Simulation summary

diamond cubic Si, Zn–Cu complex (Zn(Si)–Cu(i)), net spin moment: 1 μB for charge 0, 0 μB for charge -1 | DD-r²SCAN | (-/0) CTL above the VBM 0.36 eV | (-/0) CTL below the CBM 0.79 eV
Al7InN8 [No. 8], Na replacing In (Na(In)), ordered alloy | DD-RSH-CAM | (+/4+) CTL above the VBM 0.49 eV | (+/4+) CTL below the CBM 4.72 eV | (0/+) CTL above the VBM 1.48 eV | (0/+) CTL below the CBM 3.73 eV | (-/0) CTL above the VBM 2.06 eV | (-/0) CTL below the CBM 3.16 eV
zinc-blende GaAs [F-43m], Mo on Ga's site, net spin 2 μB at charge +1 and 1 μB at charge 0 | DFT-r2SCAN (remark: the spin is unsure; this method missed its lab check) | (0/+) CTL above the VBM 0.69 eV | (0/+) CTL below the CBM 0.27 eV
orthorhombic Ta2Bi2SrO9 [No. 36], Er replacing Sr (Er(Sr)) | r²SCAN with HSE06 band edges + a hydrogenic model with r²SCAN's band mass (remark: the host's gap is unsure; this method missed its lab check; 4f levels left out) | (0/+) CTL above the VBM 3.77 eV | (0/+) CTL below the CBM 0.00 eV